First-principles data

We ran DFT-LDA on GaInAsSb in P3m1 (under biaxial strain of +1.6% in the (10-10) plane) and found that its volume is 28 Å³ per atom.
When GaIn3Se4 in P3m1 is calculated with PET-MAD-S 1.6+D3(BJ) (machine-learned potential), the volume is 28 Å³ per atom.
We ran GGA-PBE on Pt5Ba in P6/mmm (under biaxial strain of -0.75% in the (0001) plane) and found that its volume is 20 Å³ per atom.
When InTi2N in P63/mmc (at 9 gigapascals) is calculated with SevenNet-l3i5 (machine-learned potential), the volume is 14 Å³ per atom.
We ran optB88-vdW on AlBNP in P-6m2 and found that its volume is 16 Å³ per atom.
We ran GGA-PBEsol on LaLiCs2F6 in Fm-3m and found that its volume is 18 Å³ per atom.
When Si2CGe in Cm (+1.2% uniaxial strain along [100]) is calculated with GFN1-xTB (tight binding), the volume is 17 Å³ per atom.
We ran PET-MAD-S 1.6 (machine-learned potential) on AlGa3P2As2 in P3m1 and found that its volume is 22 Å³ per atom.